First-principles data

SrY₂Se₃ (space group No. 71)
functional: r²SCAN+rVV10
remark: metallic, and in good metals electrons carry most of the heat
bulk modulus divided by modulus of rigidity: 1.75
longitudinal speed of sound: 4.81 km/s
transverse elastic wave velocity v_t: 2.74 km/s
average elastic wave velocity v_m: 3.05 km/s
Debye temperature (Θ_D): 309 K
minimal lattice thermal conductivity (k_min): 0.66 W/m-K